| Formula | Symmetry | Theory | Theoretical E$_g$ [eV] |
|---|---|---|---|
| SnGeTe$_2$ | Pnma, No. 62 | HSE | 0.59 |